Computed values

amorphous 1:1:2 indium-gallium-zinc oxide, In atom (bonded to 6 O; 3.98 Å from the defect) at an O vacancy holding two H (charge +2; as one H on metal and a hydroxyl; the missing O was bonded to 1 In and 3 Zn; nearest metals Zn at 2.0 Å, Zn at 2.0 Å, In at 2.1 Å, Zn at 2.4 Å and Zn at 3.6 Å) by DFT (r2SCAN) (remark: such values missed their lab check, which had only other elements; a learned potential made the glass) -> ¹¹⁵In NMR quadrupolar coupling parameter C_Q -111 MHz, asymmetry ηQ of the quadrupole coupling tensor 0.32
reaction Ti(N(CH3)2)2Cp(NH)* → Ti(HN(CH3)2)(N(CH3)2)CpN* on N/Ti-terminated TiN(100) by optB88-vdW//rev-vdW-DF2 (remark: this method puts whole depositions too far uphill) -> ΔE_rxn (species adsorbed separately) 1.11 eV
H-terminated Si(100)-(2×1), one H per surface dimer atom, reaction Si-H* + MoCp2H2 → Si-MoH2(C5H5)* + CpH (MoCp2H2 = bis(cyclopentadienyl)dihydridomolybdenum), A = 1.18 nm² per cell by optB88-vdW//r2SCAN+rVV10 (remark: r2SCAN+rVV10 missed its lab check on barriers; a higher saddle may lie on the way; a lower path may exist) -> activation barrier from the adsorbed state 1.49 eV, saddle-point energy relative to the isolated reactants 0.84 eV
Si dangling bond (backed by one Ge, one O and one Si) with added O near the interface of HfO2/SiO2 on Si0.75Ge0.25(001) strained to Si, 0.6 Å below interface 1 on the Si0.75Ge0.25 side, top SiO2/Si0.75Ge0.25(001) interface by hybrid DFT (HSE06) (remark: one site in one model; the site was built around H, so may be tight; a lower structure may be missing; the passivant also bonds to other atoms; not checked against measurements) -> O binding energy at fixed charge state q = -1 (free-atom reference, positive = bound) 6.79 eV, O binding energy relative to the gas-phase atom (positive when bound, EF midway between the VBM and CBM of Si0.75Ge0.25) 6.12 eV, energy cost of removing the bound O as a free atom with EF at the conduction band edge of Si0.75Ge0.25 6.57 eV